Formula; Symmetry; Functional; Result
Cr2MnFeN (chromium manganese iron nitride); P4/mmm, tetragonal; DFT (r2SCAN); "Im ε_inter at ħω = 0.5 eV 26; Im ε_inter at ħω = 0.75 eV 15; Im ε_inter at ħω = 1 eV 15; Im ε_inter at ħω = 1.25 eV 20; Im ε_inter at ħω = 1.5 eV 23; Im ε_inter at ħω = 2 eV 21"
Ti2CoCu intermetallic; Fm-3m, cubic; DFT (r2SCAN); "Im ε_inter at ħω = 3 eV 18; Im ε_inter at ħω = 5 eV 8.4"
ordered BaIn0.5Ga3.5; P-4m2, tetragonal; DFT (r2SCAN); "Im ε_inter at ħω = 3 eV 18; Im ε_inter at ħω = 5 eV 5.0"
Co2Zn11; I-43m; DFT (r2SCAN); "Im ε_inter at ħω = 0.5 eV 29; Im ε_inter at ħω = 0.75 eV 30; Im ε_inter at ħω = 1 eV 27; Im ε_inter at ħω = 1.25 eV 30; Im ε_inter at ħω = 1.5 eV 45; Im ε_inter at ħω = 2 eV 36"
BaCa2Pd intermetallic; Cmcm, orthorhombic; DFT (r2SCAN); "Im ε_inter at ħω = 0.5 eV 49; Im ε_inter at ħω = 0.75 eV 41; Im ε_inter at ħω = 1 eV 30; Im ε_inter at ħω = 1.25 eV 26; Im ε_inter at ħω = 1.5 eV 16; Im ε_inter at ħω = 2 eV 8.5"
LaPd5Sn2 intermetallic; Immm, orthorhombic; DFT (r2SCAN); "Im ε_inter at ħω = 3 eV 9.3; Im ε_inter at ħω = 5 eV 5.7"
Sr5MgAg2 intermetallic; I4/mcm, tetragonal; DFT (r2SCAN); "Im ε_inter at ħω = 0.5 eV 74; Im ε_inter at ħω = 0.75 eV 51; Im ε_inter at ħω = 1 eV 29; Im ε_inter at ħω = 1.25 eV 18; Im ε_inter at ħω = 1.5 eV 14; Im ε_inter at ħω = 2 eV 6.1"
Ac2Mg6Si3; P-62m; DFT (r2SCAN); "Im ε_inter at ħω = 3 eV 20; Im ε_inter at ħω = 5 eV 4.6"
Ni2RuZnC (nickel ruthenium zinc carbide); P4/mmm, tetragonal; DFT (r2SCAN); "Im ε_inter at ħω = 0.5 eV 83; Im ε_inter at ħω = 0.75 eV 34; Im ε_inter at ħω = 1 eV 23; Im ε_inter at ħω = 1.25 eV 39; Im ε_inter at ħω = 1.5 eV 32; Im ε_inter at ħω = 2 eV 24"
Ti2CSb; R-3m, rhombohedral; DFT (r2SCAN); "Im ε_inter at ħω = 3 eV 14; Im ε_inter at ħω = 5 eV 13"
CoPtGe4 (cobalt platinum germanide); R-3m, rhombohedral; DFT (r2SCAN); "Im ε_inter at ħω = 0.5 eV 54; Im ε_inter at ħω = 0.75 eV 48; Im ε_inter at ħω = 1 eV 37; Im ε_inter at ħω = 1.25 eV 27; Im ε_inter at ħω = 1.5 eV 22; Im ε_inter at ħω = 2 eV 20"
Mg5Si3 (magnesium silicide); P4/ncc, tetragonal; DFT (r2SCAN); "Im ε_inter at ħω = 0.5 eV 37; Im ε_inter at ħω = 0.75 eV 32; Im ε_inter at ħω = 1 eV 18; Im ε_inter at ħω = 1.25 eV 15; Im ε_inter at ħω = 1.5 eV 19; Im ε_inter at ħω = 2 eV 29"